| Compound | Symmetry | Case | Theory | Remark | Result |
|---|---|---|---|---|---|
| FrInO2 | I-42d | +2% uniaxial strain along [100] | SCAN+rVV10 | - | volume 21.4 Å³ per atom |
| ZrCuAl2 | P4/mmm | - | AM05 | - | lowest optical phonon at the zone centre (negative if imaginary) 121.0 cm⁻¹ |
| Cd3Zn2SeTe4 | R3m | - | PBEsol | - | bulk modulus 46 GPa |
| CdHgZn5Te7 | R3m | - | CAM-B3LYP | - | computed band gap 3.60 eV |
| In2AlGaSe6 | P1 | - | PBEsol+D3(BJ) | doubtful: it includes the strain energy of another functional's geometry | energy of formation -0.53 eV per atom |
| LuZnPO | R-3m | - | r²SCAN | without LO-TO splitting | top optical phonon 491 cm⁻¹ |
| TaCo2B2 | I4/mmm | -2.25% biaxial strain in the (110) plane, other dimensions held | PBEsol | without LO-TO splitting | top optical phonon 755 cm⁻¹ |
| chromium monogermanide | P2_13 | +1.5% biaxial strain in the (001) plane | PBEsol | - | volume 13.2 Å³ per atom |
| PbZn3S2Se2 | Cmm2 | - | WC | - | computed band gap 0.69 eV |
| BaCu4As2 | Cmmm | +1.2% biaxial strain in the (100) plane | PET-OMAD-S (machine-learned potential) | - | lowest optical phonon at the zone centre (negative if imaginary) 21.03 cm⁻¹ |
| AuMgBi | P3m1 | - | WC | - | density of states within about 0.2 eV of the Fermi level 0.380 states/eV per atom; mean Fermi velocity 8.332 10⁵ m/s |
| Ga3AlP4 | Cm | - | MACE-MPA-0 (machine-learned potential) | without LO-TO splitting | top optical phonon 423 cm⁻¹ |
| zinc silicon nitride | R3m | -1% biaxial strain in the (10-10) plane | rev-vdW-DF2 | - | volume 10.5 Å³ per atom |
| SnPbSeTe | Pmm2 | - | r²SCAN | - | volume 32.4 Å³ per atom |
| Ti6SeO5 | P-62m | +2% biaxial strain in the (10-10) plane, other dimensions held | r²SCAN | - | mean distance to the nearest neighbour 2.219 Å; shortest distance from O to its first shell of neighbours 2.180 Å; longest distance from O to its first shell of neighbours 2.370 Å |
| HfNiBi | F-43m | +1.5% biaxial strain in the (110) plane | r²SCAN | - | lowest optical phonon at the zone centre (negative if imaginary) 124.2 cm⁻¹ |
| LaScGa2 | P4/mmm | - | HISS | - | lowest optical phonon at the zone centre (negative if imaginary) 86.35 cm⁻¹ |
| HfRuIrTl | F-43m | - | PET-OMAD-S (machine-learned potential) | - | energy of formation -0.26 eV per atom |
| lithium hexafluoroniobate | C2/m | - | HSE06 | - | computed smallest direct gap 7.460 eV |
| Ti5S2Se6Te2 | P3m1 | +2% biaxial strain in the (0001) plane, other dimensions held | r2SCAN+rVV10 | - | mean distance to the nearest neighbour 2.558 Å; shortest distance from Se to its first shell of neighbours 2.525 Å; longest distance from Se to its first shell of neighbours 2.596 Å |
| Mg7ZnSn4 | P-43m | - | SCAN | - | volume 25.1 Å³ per atom |
| MgIrGa | I4mm | - | PBEsol | - | energy of formation -0.39 eV per atom |
| TiRuGa | P-62m | - | r²SCAN | - | energy of formation -0.62 eV per atom |
| BaMgBiF | P4/nmm | - | PBEsol | doubtful | static permittivity 17.4 |
| Ba4Sn2SeS7 | P1 | - | PBEsol | - | energy of formation -1.46 eV per atom |
| Cs2Al2As2S | C2/m | at 2 GPa | r²SCAN | - | computed smallest direct gap 2.176 eV |
| BaAl2Se4 | I422 | - | r²SCAN | doubtful | hole mass (harmonic mean over directions) 1.609 m_e |
| K2ZrTeO6 | Fm-3m | - | PBEsol | - | static permittivity 18.0 |
| La2STeH2 | P-3m1 | - | r²SCAN | - | static permittivity 15.2 |
| SrMgCu2Zn2 | P-3m1 | on the lattice of SrMgAu2Zn2 | HSE06 | - | density of states within about 0.2 eV of the Fermi level 0.410 states/eV per atom |
| full-Heusler MnCo2Al | - | - | PBEsol | doubtful: the average over energy may be far from the value at the Fermi level itself, and can even change the other way | density of states within about 0.2 eV of the Fermi level 0.519 states/eV per atom |
| Mn2SnS4 | Cmmm | +0.75% shear strain between [010] and [100] | r²SCAN | without LO-TO splitting | top optical phonon 307 cm⁻¹ |